compound & system & theory & remark & E_b of the pristine domain wall (same wall area) [eV] \\
\hline
Gd in place of Hf at the 180° domain wall on (100) in polar orthorhombic (Pca21) HfO2 & with the tetragonal pattern reversed and the polar layers in register, charge -1, defect at (0, 0, 0) of the non-polar parent's cell, one defect per 51 Å² of wall, wall moving with oxygen crossing the cation plane & HSE06 on r2SCAN+rVV10 geometries & not checked against measurements & 0.097 \\